| Compound | Case | Method | Surface energy of the lowest termination of (001) at the B-rich limit [J/m²] |
|---|---|---|---|
| tetragonal CrB | face: (0 0 1), rich: B | DFT (PBEsol) | 3.68 |